Simulation summary

Q: What does PET-MAD-S 1.6 (machine-learned potential) give for InGaCdO4 (indium gallium cadmium oxide) [R3m] (using the InGaZnO4 cell parameters)?
A: The wavenumber of the lowest-lying optical phonon at the Brillouin zone centre (negative if imaginary) is 54.87 1/cm.

Task: estimate the HSEsol result for alpha-iron disilicide (+2% uniaxial deformation along [001]).
Answer: wavenumber of the lowest-lying optical phonon at the Brillouin zone centre (negative if imaginary) 234.1 1/cm

Task: estimate the DFT (r2SCAN) result for K2NiF4-type dicalcium silicate (+1.6% uniaxial deformation along [110]).
Answer: wavenumber of the lowest-lying optical phonon at the Brillouin zone centre (negative if imaginary) 189.1 1/cm, average electronic part of the relative permittivity 3.497 and polarization-averaged long-wavelength refractive index 1.870
Measurements on unstrained Ca2SiO4 (larnite) find a refractive index of 1.715 (at 589 nm, single tabulated value).

Q: What does PET-MAD-S 1.6 (machine-learned potential) give for Nb3C2P [P63/mmc]?
A: The wavenumber of the lowest-lying optical phonon at the Brillouin zone centre (negative if imaginary) is 83.08 1/cm.

Q: What does DFT-PBEsol give for scheelite SrWO4 [I41/a]?
A: The wavenumber of the lowest-lying optical phonon at the Brillouin zone centre (negative if imaginary) is 68.82 1/cm, the average electronic part of the relative permittivity is 3.625, the polarization-averaged long-wavelength refractive index is 1.904 and the birefringence Δn (n_e − n_o) is 0.015.
In the lab, SrWO4 (I41/a) shows a refractive index of 1.8719 (at 589 nm, along c).

Task: estimate the PET-OMat-S (machine-learned potential) result for intermetallic RhPd5 [P4/mmm] ((100) biaxial strain, ε = -3%).
Answer: wavenumber of the lowest-lying optical phonon at the Brillouin zone centre (negative if imaginary) 71.26 1/cm

Task: estimate the BLYP result for Pb3Si (lead silicide) [Pmma].
Answer: wavenumber of the lowest-lying optical phonon at the Brillouin zone centre (negative if imaginary) 15.30 1/cm

Task: estimate the hybrid DFT (HSE06) result for HgSc2Se4 (mercury scandium selenide) [P-42m].
Answer: wavenumber of the lowest-lying optical phonon at the Brillouin zone centre (negative if imaginary) 31.83 1/cm

Q: What does B3LYP give for RbCl2F [P4/mmm] (-0.5% uniaxial deformation along [100])?
A: The wavenumber of the lowest-lying optical phonon at the Brillouin zone centre (negative if imaginary) is 57.73 1/cm.

Q: What does optPBE-vdW give for HfTaNi4Si4 (hafnium tantalum nickel silicide) [Cmmm] (pressure: 20 GPa)?
A: The wavenumber of the lowest-lying optical phonon at the Brillouin zone centre (negative if imaginary) is 100.2 1/cm.

Q: What does DFT (r2SCAN) give for 9R-barium ruthenate [R-3m] ([1-100]–[11-20] shear strain: +3.6%)?
A: The wavenumber of the lowest-lying optical phonon at the Brillouin zone centre (negative if imaginary) is 69.74 1/cm.

Task: estimate the r2SCAN+D3(BJ) result for InSCl [P21/m].
Answer: wavenumber of the lowest-lying optical phonon at the Brillouin zone centre (negative if imaginary) 43.76 1/cm

Task: estimate the DFT (LDA) result for Al2NP [R3m].
Answer: wavenumber of the lowest-lying optical phonon at the Brillouin zone centre (negative if imaginary) 150.1 1/cm

Task: estimate the MACE-MPA-0 (machine-learned potential) result for intermetallic Ba2SrIn2 [P-3m1].
Answer: wavenumber of the lowest-lying optical phonon at the Brillouin zone centre (negative if imaginary) 51.85 1/cm

Q: What does hybrid DFT (HSE06) give for intermetallic AuAg4 [I4/m] (pressure: 5 GPa)?
A: The wavenumber of the lowest-lying optical phonon at the Brillouin zone centre (negative if imaginary) is 94.08 1/cm.

Q: What does MACE-MPA-0 (machine-learned potential) give for LaTiAs2 (lanthanum titanium arsenide) [R-3m]?
A: The wavenumber of the lowest-lying optical phonon at the Brillouin zone centre (negative if imaginary) is 115.8 1/cm.